{"compound": "the aqueous cleavage of the Si-N bond of SiF3-N(SiH3)2 (a cluster model of silicon nitride) by water (helped by H3PO4)", "system": "3 further explicit waters, etchant at 1 mol/L, associative path", "method": "ωB97M-V/SMD//B3LYP-D4", "remark": "this method missed its lab check; the change with temperature is unreliable; a lower path may exist; ωB97M-V's Si-N barriers are far below those from measured etch rates", "Gibbs energy barrier at 80 °C (largest rise from the reactants or any minimum reached first) [kJ/mol]": 53.0, "log10 of the Eyring rate per bond in s⁻¹ (80 °C, 1 mol/L of etchant)": 5.0, "Gibbs energy barrier at 160 °C (largest rise from the reactants or any minimum reached first) [kJ/mol]": 71.9, "log10 of the Eyring rate per bond in s⁻¹ (160 °C, 1 mol/L of etchant)": 4.3}
{"compound": "Ge–Ge bond cleavage by water in the Ge cluster model Ge(GeH3)2(OH)-GeH3 in the aqueous phase", "system": "adduct-free direct route in pure H₂O, 3 explicit waters in addition to the reactants", "method": "ωB97M-V/SMD//B3LYP-D4", "remark": "this method missed its lab check; the change with temperature is unreliable; rough, as its top isn't a saddle; ωB97M-V's barriers for Ge and SiGe are far above those from measured etch rates", "Gibbs energy barrier at 80 °C (largest rise from the reactants or any minimum reached first) [kJ/mol]": 151.5, "log10 of the Eyring rate per bond in s⁻¹ (80 °C, in pure water)": -9.5, "Gibbs energy barrier at 160 °C (largest rise from the reactants or any minimum reached first) [kJ/mol]": 164.9, "log10 of the Eyring rate per bond in s⁻¹ (160 °C, in pure water)": -6.9}
{"compound": "HCl-mediated Si–O bond scission in the SiO2 model cluster Si(OSiH3)F2-OSiH3 in water", "system": "3 additional explicit water molecules, 1 M preassociated etchant, associative pathway", "method": "ωB97M-V/SMD//B3LYP-D4", "remark": "this method missed its lab check; the change with temperature is unreliable", "Gibbs energy barrier at 80 °C (largest rise from the reactants or any minimum reached first) [kJ/mol]": 99.6, "log10 of the Eyring rate per bond in s⁻¹ (80 °C, 1 mol/L of preassociated etchant)": -1.9}
{"compound": "aqueous cleavage of the Si-N bond of SiCl(OH)2-NHSiH3 (a cluster model of nitride with leftover Cl) by HF", "system": "1 M etchant, 3 more waters treated explicitly, associative channel", "method": "ωB97M-V/SMD//B3LYP-D4", "remark": "this method missed its lab check; the change with temperature is unreliable; ωB97M-V's Si-N barriers are far below those from measured etch rates", "Gibbs energy barrier at 80 °C (largest rise from the reactants or any minimum reached first) [kJ/mol]": 53.6, "log10 of the Eyring rate per bond in s⁻¹ (80 °C, 1 mol/L of etchant)": 4.9}
{"compound": "reaction of the OH⁻ anion with ZrF3–OZr(OH)3 (model compound for ZrO2) that cleaves the Zr–O linkage in water", "system": "3 more waters included explicitly, 1 mol dm⁻³ etchant, proceeds by hydrolysis", "method": "ωB97M-V/SMD//B3LYP-D4", "remark": "this method missed its lab check; the change with temperature is unreliable; the metal has fewer neighbors than in many solids, so may react far more easily than its film; the metal may hold too few waters; ωB97M-V's barriers on metals are below measured ones; forms with a further bridge, which can be much lower, were left out", "Gibbs energy barrier at 80 °C (largest rise from the reactants or any minimum reached first) [kJ/mol]": 63.3, "log10 of the Eyring rate per bond in s⁻¹ (80 °C, 1 mol/L of etchant)": 3.5}
{"compound": "the aqueous cleavage of the Si-Si bond of Si(OSiH3)(SiH3)2-SiH3 (a cluster model of silicon under its native oxide) by HF2⁻", "system": "3 further explicit waters, etchant at 1 mol/L, direct path with no adduct", "method": "ωB97M-V/SMD//B3LYP-D4", "remark": "this method missed its lab check; the change with temperature is unreliable; B3LYP-D4 and ωB97M-V disagree, so the saddle may be misplaced; a lower path may exist", "Gibbs energy barrier at 80 °C (largest rise from the reactants or any minimum reached first) [kJ/mol]": 105.9, "log10 of the Eyring rate per bond in s⁻¹ (80 °C, 1 mol/L of etchant)": -2.8}
{"compound": "reaction of the OH⁻ anion with Ti(OH)2F–OTi(OH)3 (model compound for TiO2) that cleaves the Ti–O linkage in water", "system": "3 more waters included explicitly, 1 mol dm⁻³ etchant, proceeds by hydrolysis", "method": "ωB97M-V/SMD//B3LYP-D4", "remark": "this method missed its lab check; the change with temperature is unreliable; the metal has fewer neighbors than in many solids, so may react far more easily than its film; the metal may hold too few waters; ωB97M-V's barriers on metals are below measured ones; forms with a further bridge, which can be much lower, were left out", "Gibbs energy barrier at 80 °C (largest rise from the reactants or any minimum reached first) [kJ/mol]": 41.4, "log10 of the Eyring rate per bond in s⁻¹ (80 °C, 1 mol/L of etchant)": 6.7}
{"compound": "the aqueous cleavage of the Ge-Si bond of Ge(SiH3)(OH)2-SiH3 (a cluster model of SiGe) by F⁻ with NH4⁺", "system": "3 further explicit waters, etchant at 1 mol/L, its parts already together, associative path", "method": "ωB97M-V/SMD//B3LYP-D4", "remark": "this method missed its lab check; the change with temperature is unreliable; ωB97M-V's barriers for Ge and SiGe are far above those from measured etch rates", "Gibbs energy barrier at 80 °C (largest rise from the reactants or any minimum reached first) [kJ/mol]": 146.3, "log10 of the Eyring rate per bond in s⁻¹ (80 °C, 1 mol/L of preassociated etchant)": -8.8}